## Al₂Mo₃Ti₃ (R32)
DFT (PBEsol) results
average volume per atom: 15.4 Å^3/atom